Simulation summary

crystal  space group  system  theory  remark  result
MoCo5  Cmmm  -  r²SCAN  -  atomic volume 11 Å^3/atom
chalcopyrite AgInTe$_{2}$  -  P = 4 GPa  GGA-PBEsol  doubtful: the gap is so narrow that the bands may be inverted  effective mass of electrons 0.03 m_e